{"compound": "cubic perovskite NbBaO₃", "space_group": "Pm3̄m", "system": "neutral Ba monovacancy, 40-atom cell, from the pure elements", "method": "PBE", "remark": "doubtful: it includes the strain energy of another functional's geometry", "defect formation energy [eV]": 1.93}
{"compound": "ZnHgSSe", "space_group": "R3m", "system": "neutral Hg on the S site, 28-atom cell, from the pure elements", "method": "MS2", "remark": "doubtful: it includes the strain energy of another functional's geometry", "defect formation energy [eV]": 2.25}
{"compound": "trigonal GeSb₄Te₇", "system": "neutral Te on the Sb site (site 2 of 2), 36-atom cell, from the pure elements", "method": "AM05", "remark": "doubtful: it includes the strain energy of another functional's geometry", "defect formation energy [eV]": 1.01}
{"compound": "Al₃GaIn₂P₆", "space_group": "Cm", "system": "neutral Al monovacancy (site 1 of 2), 36-atom cell, from the pure elements", "method": "PBE", "defect formation energy [eV]": 4.90}
{"compound": "Hf₄CN₃", "space_group": "I4/mmm", "system": "neutral Hf monovacancy (next to 2 C and 4 N), 32-atom cell, from the pure elements", "method": "r²SCAN", "defect formation energy [eV]": 3.59}
{"compound": "ordered Ga₀.₅Al₀.₅N", "space_group": "Cm", "system": "neutral N monovacancy (site 3 of 6), 24-atom cell, from the pure elements", "method": "SevenNet-0 (machine-learned potential)", "defect formation energy [eV]": 5.86}
{"compound": "ordered In₀.₈Ga₀.₂As", "space_group": "Cm", "system": "neutral In self-interstitial, 30-atom cell, from the pure elements", "method": "PBE", "remark": "doubtful", "defect formation energy [eV]": 2.35}
{"compound": "Hg₂AsI", "space_group": "R3m", "system": "neutral Hg on the I site, 28-atom cell, from the pure elements", "method": "PBE+SOC", "remark": "doubtful: it includes the strain energy of another functional's geometry", "defect formation energy [eV]": 1.75}
{"compound": "rutile MoO₂", "space_group": "P4₂/mnm", "system": "neutral Mo monovacancy, 24-atom cell, O-rich", "method": "LAK", "remark": "doubtful: it includes the strain energy of another functional's geometry", "defect formation energy [eV]": -3.25}
{"compound": "ordered Ta₀.₅Nb₀.₅C", "space_group": "R3̄m", "system": "neutral Nb on the Ta site, 28-atom cell, from the pure elements", "method": "PBE", "remark": "doubtful: it includes the strain energy of another functional's geometry", "defect formation energy [eV]": 0.12}
{"compound": "AlGa₂N₂As", "space_group": "P3m1", "system": "neutral Al on the Ga site (4-fold site), 24-atom cell, from the pure elements", "method": "LDA", "remark": "doubtful: it includes the strain energy of another functional's geometry", "defect formation energy [eV]": -0.82}
{"compound": "TaW2MoN4", "space_group": "P3m1", "system": "neutral W-on-Mo antisite, 32-atom cell, from the pure elements", "method": "PBE", "defect formation energy [eV]": 0.22}